First-principles data

Within PBEsol, famatinite-type AlGa3As4 (+2% uniaxial strain along [100]) is found to have a lattice parameter c of 11.31 angstrom, a ρ_calc of 4.798 g/cm³, an average distance from each atom to its closest neighbor of 2.467 angstrom, a shortest As–neighbor distance in the first coordination shell of 2.465 angstrom, a maximum first-shell bond length around arsenic of 2.472 angstrom and an average lateral strain of -0.625 %. Within PBE+D3(BJ), rhombohedral BiSb3Se2Te4 [R3m] (-4.5% biaxial strain in the (0001) plane) is found to have a lattice parameter c of 61.67 angstrom, a ρ_calc of 7.154 g/cm³, an average distance from each atom to its closest neighbor of 2.964 angstrom, a shortest Bi–neighbor distance in the first coordination shell of 3.007 angstrom, a maximum first-shell bond length around bismuth of 3.041 angstrom and a relative change in the (0001) interplanar spacing of 4.823 %.